purple plague (AuAl2), monocrystalline with (001) top facet, current flow in the plane of that facet and normal to [110], zero surface specularity by r²SCAN + a Boltzmann size-effect model (remark: not checked against measurements; its bulk resistivity comes from a calculation that missed its lab check) -> 295 K resistivity of a square nanowire, 5 nm × 5 nm cross-section 28.2 micro-ohm cm, 295 K resistivity of a square nanowire, 10 nm × 10 nm cross-section 16.8 micro-ohm cm, 295 K resistivity of a square nanowire, 20 nm × 20 nm cross-section 11.1 micro-ohm cm